{"compound": "BN", "space_group": "F-43m", "system": "vacancy of N next to interstitial H, charge +1, spin 1/2, about C3v symmetry, nucleus: B with 4 N at 1.55 to 1.56 Å, 3.51 Å from the atom with the most spin, mean of 3 alike", "method": "r2SCAN on HSE06 geometries", "remark": "in a test radical the isotropic part was over 25% off the all-electron value", "¹¹B isotropic HFCC [MHz]": 7.66, "A_dip(¹¹B) (A∥ = A_iso + 2A_dip) [MHz]": 1.06}